DFT results

PBEsol ΔSCF on HSE06 geometries gives an O atom (bonded to 3 Ga at 1.87 to 1.95 Å; 3.5 Å from the defect's centre; 3.9 Å into the amorphous InGaZnO4 from the interface) at N on O's site with added H (charge 0; 0.7 Å into the amorphous InGaZnO4 from the interface) in a stack of amorphous Al2O3/amorphous InGaZnO4 heterostructure (remark: atoms' shifts narrowly missed their lab check; one small model of the interface; includes a wider rearrangement of the stack) an O 1s chemical shift from the average binding energy in the bulk-like region of the amorphous InGaZnO4 in the absence of the defect of 0.50 eV, a ΔE_init(O 1s) relative to the mean binding energy inside defect-free a-InGaZnO4 of 0.18 eV and a final-state shift ΔEFS(O 1s) vs. the mean line inside a-InGaZnO4 without the defect of 0.32 eV. RPBE//rev-vdW-DF2 gives the reaction Co(tmeda)Cl2* → Co(tmeda)Cl* + Cl* on Si-terminated CoSi2(111) precovered with 8.1 H per nm² (1.49 nm² cell, tmeda: tetramethylethylenediamine) (remark: an adsorbed state may be short-lived; it may split as it lands; the layer has a lower arrangement that the search missed; the barrier may be far too high, as the path may not begin at the reactant's lowest pose; the barrier may be far too high, as the top wasn't joined to the reactant; no saddle, as the path falls straight to the products) a ΔE_max of the proposed path vs. adsorbed reactant of 0.31 eV. r²SCAN predicts that a pair made of substitutional scandium on the hafnium site and substitutional sulfur on the oxygen site (Sc_{Hf}–S_{O}) in monoclinic hafnium oxide (P2_1/c) (charge -1, on the O site with 3 Hf at 2.04 to 2.14 Å) has a Bader charge of one O atom 3.2 Å from the defect center of -1.34 e, a Bader charge of one Hf atom 3.3 Å from the defect center of 2.54 e, a q_Bader(O) averaged over 2 atoms 3.4 Å from the defect center of -1.35 e, a Bader charge of one O atom 3.5 Å from the defect center of -1.35 e, a Bader charge of one O atom 3.8 Å from the defect center of -1.30 e and a Bader charge of one O atom 3.9 Å from the defect center of -1.29 e. LAK on r²SCAN geometries predicts that an O atom (bonded to 1 Ga and 3 Zn at 1.91 to 2.04 Å) in amorphous GaZnO_x (Ga/Zn = 1/1) (defect-free, quenched sample 3) (remark: such values missed their lab check; a learned potential made the glass) has a ¹⁷O quadrupole coupling C_Q (eQV_zz/h) of -1.91 MHz. r²SCAN with HSE06 band edges predicts that substitutional tin on the selenium site (Sn_{Se}) in MgZn7Se8 (F-43m) (an ordered alloy, on the 16e site with 4 Zn neighbours at a mean 2.47 Å) (remark: may be too deep; such peaks were too low in GaN) has a PL peak position for radiative electron capture by the +1 charge state of 0.85 eV. LAK on r²SCAN geometries gives an O atom (bonded to 1 In, 1 Ga and 1 Zn at 1.81 to 2.13 Å) in amorphous mixed oxide of indium, gallium and zinc in the atomic proportions 1:1:4 (defect-free, quenched sample 5) (remark: such values missed their lab check; a learned potential made the glass) a ¹⁷O quadrupole coupling C_Q (eQV_zz/h) of 4.50 MHz. PBEsol on r²SCAN+rVV10 geometries predicts that an antipolar Pbca ZrO2 (100) slab in vacuum (6 cation layers) (indexed on a 10.1 × 5.3 × 5.1 Å cell, with 1 HCl taken up on each face per 27 Å² cell) (remark: not checked against measurements; the bare film is only metastable) has a ΔE per adsorbed HCl with respect to the clean film (negative when adsorption is favored) of -1.890 eV. HSE gives C replacing N near the interface between an Al2O3 overlayer and GaN(0001) (6.1 Å into the GaN from interface 2, the N face, (000-1), of GaN against Al2O3) (remark: one site in one model; this method missed its lab check) a trap energy ET − EV for the +1/0 transition, with respect to the GaN valence band of 0.13 eV and a trap energy ET − EV for the 0/-1 transition, with respect to the GaN valence band of 0.80 eV. r²SCAN predicts that palladium in place of an tantalum atom in amorphous Ta50N32O18 (mean over sites) (remark: not checked against measurements; a learned potential made the glass; some hops differ from the host atom's; only 2 sites gave a value; sites were chosen for an easy hop of the host's atom) has a binding energy to a neighboring Ta vacancy (positive = attractive) of -0.05 eV and a relative activation energy for vacancy hopping vs Ta (barrier difference less binding) of 0.14 eV. ωB97M-V//ωB97X-D3(BJ) predicts that an intermediate of the gas-phase addition MoO2(acac)2 + NH3 → Mo(NH2O)(acac)2(OH) (singlet, whose only reacting bonds are the old H-N and the new N-O; acac: acetylacetonate) (remark: not checked against measurements) has an enthalpy relative to the separated reactants at 298 K of 202.0 kJ mol⁻¹. r²SCAN predicts that substitutional manganese on the boron site (Mn_{B}) in boron nitride (F-43m) (net spin 2 μB at charge +2 and 1 μB at charge +1) (remark: this method missed its lab check) has a (+2/+1) level relative to the valence band maximum of 0.21 eV and a (+2/+1) level's depth below the conduction band minimum of 4.78 eV. LAK on r²SCAN geometries gives an O atom (bonded to 4 In; 3.53 Å from the defect) at interstitial H (charge +1; as a hydroxyl; nearest metals In at 2.7 Å, In at 2.7 Å, In at 2.8 Å, In at 2.9 Å and In at 3.0 Å) in amorphous InGaO_x (In/Ga = 3/1) (remark: such values missed their lab check; a learned potential made the glass; includes a lasting rearrangement of the glass) a ¹⁷O quadrupole coupling C_Q (eQV_zz/h) of -1.30 MHz. r²SCAN gives an H atom (neighbours Zn at 1.59 Å (which has 3 O); nearest O at 2.62 and 2.79 Å; H at 1.83 Å) at two interstitial H from a split H2 (charge 0; as one H on metal and a hydroxyl; the metals nearest to either H are Zn at 1.6 Å, Ga at 2.4 Å, Zn at 2.5 Å, Ga at 2.6 Å and Zn at 2.7 Å) in low-density a-InGaZnO4 (ρ = 5.53 g/cm³) (remark: such values missed their lab check, which had only other elements; a learned potential made the glass) a nuclear quadrupole coupling constant C_Q of ²H of 0.060 MHz and a ηQ of 0.14. ωB97M-V/C-PCM//B3LYP-D4 predicts that the attack of aqueous F⁻, accompanied by NH4⁺, on SiCN (modeled by the Si(CH3)3-NHSiH3 cluster) with rupture of the Si–N bond (3 further explicit waters, etchant at 1 mol/L, its parts already together, associative path) (remark: this method missed its lab check) has a reactant-complex free energy at 25 °C, referenced to the free reactants of 30.3 kJ mol⁻¹, an activation free energy from the separated reactants to the first transition state (Si–F bond formation) at 25 °C of 85.1 kJ mol⁻¹, a ΔG(INT) vs. separated reactants (adduct, 25 °C) of 51.9 kJ mol⁻¹ and a product-complex free energy at 25 °C, referenced to the free reactants of 8.0 kJ mol⁻¹. ωB97M-V/SMD//B3LYP-D4 gives the second transition state in the aqueous cleavage of the Si-O bond of Si(OH)3-OC(O)CH3 (a cluster model of deposited SiO2) by HF with H3O⁺ (3 further explicit waters, etchant at 1 mol/L, its parts already together, associative path; at this point: Si-O breaks) a Si-O Wiberg bond order (bond to the leaving group) of 0.25, an IAO partial charge of the central Si of 1.95 e and an IAO partial charge of the leaving oxygen atom of -0.57 e. RPBE gives one Cu adatom on strained Au(111) (εxx = εyy = +1.5%) (remark: the same calculation in r2SCAN+rVV10 missed its lab check on metal adatoms) an energy change on adsorbing an isolated atom on the surface (negative if bound) of -2.255 eV. rev-vdW-DF2 predicts that Ir_Mo in Mo(100) (site depth 1.4 Å) has a height h of Ir above the top atoms of the bare surface of -1.28 Å, a deviation of the iridium atom from the regular lattice position of 0.30 Å, a closest iridium–molybdenum contact distance of 2.59 Å, an atoms-in-molecules (AIM) charge of iridium of -1.12 e and a maximum host-atom displacement of 0.16 Å. r²SCAN gives the recoil ejection of SiCl2 from the surface of Cl-substituted α-quartz SiO2(0001) (9.7 geminal silanols nm⁻² before, 6.3 nm⁻² OH → Cl) (kick along the outward normal to the group SiCl2 as a whole, which has 2 Si-O bonds to the surface and whose Si lies 3.86 Å below the highest atom, 1.44 nm² cell at 0 K) a mean length of its Si–O bonds with the surface prior to the kick of 1.61 Å, a mean Si–Cl bond distance within the group prior to the kick of 2.01 Å, a sum of Bader charges over the group's atoms prior to recoil of 1.61 e, a Bader charge on the kicked Si atom before the kick of 3.09 e and a mean Bader charge on the bonded O neighbors before the kick of -1.62 e. r²SCAN+rVV10 gives GeH4 on Ge(100)-(2×1) with each dimer atom capped by a single H (coverage 0.78 per nm², intact) a sum of the net atomic Bader charges over the adsorbate of -0.01 e and a change in vacuum level on adsorption of -0.02 eV. GGA-PBEsol gives an α-In2Se3-type monolayer of GaInSSe2 (Se-Ga-S-In-Se from the bottom) (the polar form is the one with its fourfold metal below, in a form with sixfold metals and the middle anion centred (AbCaB), on the polar form's lattice) (remark: not checked against measurements) a total-energy difference E − E(polar) of 599.26 meV per 5-atom cell. HSE predicts that In on Al's site near the interface of amorphous Al2O3 on amorphous InGa3Zn2O8 (0.0 Å into the amorphous InGa3Zn2O8 from interface 2, at a site bonded to 4 O, Fermi level at the VBM of amorphous InGa3Zn2O8, against tetragonal In and fcc Al) (remark: one site in one model; a hybrid's energy for a metal is a doubtful reference; not checked against measurements) has a defect formation energy E_f for q = +1 of 3.24 eV and a defect formation energy E_f for q = 0 of 4.29 eV. r²SCAN predicts that fluorine at the coincidence-lattice interface of copper (111) with the aluminum-terminated (0001) face of α-phase Al2O3 (one solute atom per 0.72 nm², matched at 13:4 surface cells, rotated by 13.9°, Al2O3 strained by -4.2% and -4.2%) (remark: not checked against measurements; an idealized interface, with no sites tried inside the Al2O3; the cell's two interfaces act on each other across the thin layer; the fracture surfaces are metastable) has a solute segregation energy to the free Cu fracture surface relative to a substitutional site in bulk Cu (negative if bound) of -3.10 eV. PBEsol ΔSCF on HSE06 geometries gives a Zr atom (bonded to 6 O at 2.04 to 2.28 Å; 3.8 Å from the defect's centre; 1.4 Å into the orthorhombic Hf0.5Zr0.5O2 from the interface) at an O vacancy with added H (charge +3; 1.4 Å into the amorphous SiO2 from the interface) in a stack of Hf0.5Zr0.5O2 (orthorhombic, (100) orientation) on SiO2 (amorphous) (remark: atoms' shifts narrowly missed their lab check; one small model of the interface; the alloy is an ordered stand-in; includes a wider rearrangement of the stack; atoms move off their sites; the passivant doesn't stay bonded at the defect) a Zr 3d binding energy shift with respect to the same atom without the defect of 1.13 eV, a contribution of initial-state effects to the zirconium 3d XPS shift compared with the same atom without the defect of 1.15 eV and a Zr 3d ΔBE, final-state part (with defect minus without, same atom) of -0.02 eV. LAK on r²SCAN geometries predicts that GaN in the P63mc structure containing 6.1×10²⁰ lead impurities per cubic centimeter on 1.39% of the gallium lattice positions (periodic array of neutral dopants, at the undoped r2SCAN lattice, no spin-orbit coupling) (remark: not checked against measurements) has a computed majority-channel Pb s gap-level centroid, E − E_VBM of 2.00 eV, a computed E_min − E_VBM of the majority-spin Pb s in-gap band of 1.83 eV, a computed top of the majority-spin Pb s level in the gap above the valence band edge of 2.04 eV, an electron filling of the spin-majority Pb s-derived gap level of 100 % and a Pb site projection of the spin-majority Pb s-derived gap state of 31 %. PBEsol ΔSCF on r²SCAN+rVV10 geometries predicts that a Mo atom (bonded to 4 N, and to Ru of the surface) of intact adsorbed Mo(NtBu)2(NMe2)2 on clean Ru(0001) (coverage 0.63 per nm²) (remark: not checked against measurements; partly dissociated, with a bond stretched by over 18%; less sure for a transition metal in a compound) has a core-level Mo 3d5/2 binding-energy shift (relative to Mo bonded to 4 N in gaseous Mo(NtBu)2(NMe2)2, after adding the adsorbate-free surface's work function) of -0.99 eV. harmonic transition-state theory on optB88-vdW//rev-vdW-DF2 predicts that the reaction HCOOH* → CHOH* + O* on Ir(211) precovered with 9.1 CO per nm² (1.09 nm² cell) (remark: the same calculation in rev-vdW-DF2 missed its lab check on clean surfaces' barriers; the barrier may be too high, as the path starts above the reactants' lowest state) has a base-10 logarithm of the forward reaction rate constant in s⁻¹ at 200 °C of -3.0, a base-10 logarithm of the forward reaction rate constant in s⁻¹ at 300 °C of -0.3, a base-10 logarithm of the forward reaction rate constant in s⁻¹ at 400 °C of 1.6, a 300 °C reverse rate constant per site at unit coverages, log10(k/s⁻¹) of 8.6 and a log10 of the reactive uptake coefficient at 300 °C, excluding site blocking by the layer of -12.4. HSE06 ΔSCF on r²SCAN geometries predicts that an O atom (neighbours In at 2.11 Å (which has 5 O), In at 2.12 Å (6 O), In at 2.29 Å (5 O), In at 2.57 Å (6 O); 2.57 Å from the defect) at an O vacancy (charge 0; the missing O was bonded to 3 In; nearest metals In at 1.6 Å, In at 1.9 Å, In at 2.3 Å, In at 3.3 Å and In at 3.5 Å) in amorphous InGaO_x (In/Ga = 2/1) (remark: not checked against measurements; a learned potential made the glass) has a ΔBE(O 1s) relative to the O mean in the defect-free film of 0.00 eV. r²SCAN predicts that a pair made of substitutional vanadium on the silicon site and substitutional magnesium on the silicon site in 4H-silicon carbide (4H polytype, charge +1, Cs symmetry, local vibrational mode: the 4th highest of 4, mostly of atoms other than the defect's Mg, in a phonon gap) has a fractional contribution to the mode kinetic energy from a C neighbour 2.15 Å away from the Mg of the defect of 0.17, a kinetic energy fraction of the mode localized on the larger contributor of the 2 C neighbors at 2.11 Å from the defect Mg of 0.12, a kinetic energy fraction of the mode localized on the smaller contributor of the 2 C neighbors at 2.11 Å from the defect Mg of 0.10, a fractional contribution to the mode kinetic energy from a C neighbour 2.09 Å away from the Mg of the defect of 0.08, a fractional contribution to the mode kinetic energy from a C atom in the neighbourhood of the defect of 0.07 and a kinetic energy distribution (KED) fraction for the Mg atom in the defect of 0.02. rev-vdW-DF2 gives atomic fluorine incorporated interstitially just below the Si-terminated (110) facet of Mo3Si (the most weakly bound atom of an adsorbed layer of 4.4 F atoms/nm² (3 per cell), with the others left on the surface, most stable site 2.15 to 4.3 Å deep) a lowest of three vibrational eigenfrequencies with only the F atom free to move of 326 cm⁻¹, a ν_mid(F) (middle of 3 modes, fixed host) of 372 cm⁻¹ and a vibrational wavenumber of F in the frozen host (highest of its three modes) of 490 cm⁻¹. r²SCAN predicts that CoAl (Pm-3m) (in compression along [111], other stresses relaxed) (remark: past the first instability in r2SCAN) has a lateral strain ε_lat parallel to [1-10] at 30% axial shortening of 7.2 %. ωB97M-V//ωB97X-D3(BJ) predicts that the gas-phase dissociative ionization e⁻ + ScH(tBu)2 → ScH(tBu)⁺ + tBu + 2 e⁻ (remark: not checked against measurements) has a 0 K thermochemical threshold energy of 8.16 eV. transition-state theory on RPBE//r²SCAN+rVV10 predicts that the reaction GaCl(g) + NH2* → NH(GaHCl)* (insertion in a surface bond) at a surface Al atom on otherwise H-terminated AlN(0001) (H on three top atoms in four, a neighbouring Al bears H, 1.00 nm² cell) (remark: not checked against measurements; a lower path may exist; the surface rearranged as it relaxed) has a lg(r/s⁻¹) per free surface site, gas → TS, 1 Torr, 1100 °C of -2.1, a lg(r/s⁻¹) per free surface site, gas → TS, 1 Torr, 1350 °C of -1.4, a lg(r/s⁻¹) per free surface site, gas → TS, 1 Torr, 1600 °C of -0.9, a base-10 logarithm of the rate constant (s⁻¹) at 1100 °C, with the adsorbed state as the initial state of 4.3, a base-10 logarithm of the rate constant (s⁻¹) at 1350 °C, with the adsorbed state as the initial state of 5.6 and a base-10 logarithm of the rate constant (s⁻¹) at 1600 °C, with the adsorbed state as the initial state of 6.6.